B occupying a lattice site of Si with additional H near the interface between a film of SiO2 and its Si(001) substrate (0.6 Å from interface 1 on the Si side) was studied in HSE06 (remark: one site in one model; shallow levels aren't counted), where its stable charge across the gap of Si equals 0.00 e.